First-principles data

compound	symmetry	case	method	remark	surface energy σ [J/m2]
Zn4Ga5Al2(001) slab	C2/m	12.1 Å thick film	DFT-r2SCAN	doubtful: it includes the strain energy of another functional's geometry	0.78
LiTiSi2O6 pyroxene(001) slab	-	9.9 Å thick film	DFT-PBEsol	-	1.43
TiMn2O6(10-10) slab	P-31m	4.1 Å thick film	PBEsol+U	not the ground state; doubtful: it includes the strain energy of another functional's geometry	2.36
BaAgSi(11-20) slab	P6_3/mmc	8.7 Å thick film	MS0	doubtful: it includes the strain energy of another functional's geometry	0.76
tantalum diarsenide (TaAs2)	C2/m	(010)-oriented surface, 8.4 Å thick film	DFT-PBEsol	-	1.90
TaPtAl(110) slab	F-43m	19.1 Å thick film	WC	doubtful: it includes the strain energy of another functional's geometry	2.72
V4N2PAs(11-20) slab	P-6m2	7.5 Å thick film	PET-OMat-S (machine-learned potential)	-	1.57
ScAl2Si	I-4m2	(100) surface, 9.7 Å film	optB88-vdW	doubtful: it includes the strain energy of another functional's geometry	1.26
beta-CsBiS2(001) slab	-	7.2 Å thick film	CHGNet 0.3.0+D3(BJ) (machine-learned potential)	-	0.32
YTaIr2Sb2(110) slab	Pmn2_1	12.0 Å thick film	r²SCAN+rVV10	doubtful: it includes the strain energy of another functional's geometry	2.08
MoCo2Ni(100) slab	I-4m2	3.5 Å thick film	SCAN+rVV10	doubtful: it includes the strain energy of another functional's geometry	2.89
NbNiSi	P4/nmm	(100) surface, 3.5 Å film	DFT-r2SCAN	-	2.69
Cd4S3Se(010) slab	C2/m	7.7 Å thick film	DFT-r2SCAN	-	0.65
SrPdAl3(100) slab	I4mm	6.5 Å thick film	r²SCAN+rVV10	-	1.19
Hf2CSe MAX phase(11-20) slab	-	6.8 Å thick film	DFT-HSE06	doubtful: it includes the strain energy of another functional's geometry	2.27
Ag2SiSe3	P21/c	(010) surface, 10.3 Å film	DFT-PBEsol	-	0.26
PtNi2Cu3(11-20) slab	P3m1	7.8 Å thick film	DFT-PBEsol	-	2.16
W5Mo7(100) slab	C2/m	20.0 Å thick film	DFT-HSE06	doubtful: it includes the strain energy of another functional's geometry	3.50
SrSiV2O8(10-10) slab	P-3	9.2 Å thick film	DFT-PBEsol	-	0.74
Cs2ReFBr5	I4mm	(100) surface, 3.7 Å film	DFT-HSE06	not the ground state	0.10
Hf2CN(100) slab	P4/nmm	9.7 Å thick film	DFT-HSE06	doubtful: it includes the strain energy of another functional's geometry	3.57
MgRh5Zn4(110) slab	P4/mmm	8.5 Å thick film	DFT-r2SCAN	-	1.81
Hf3NbC2Si2(11-20) slab	P3m1	4.8 Å thick film	PET-OMat-S (machine-learned potential)	-	2.08
Cu2HfS2Se(001) slab	C2/m	19.9 Å thick film	DFT-PBEsol	-	0.46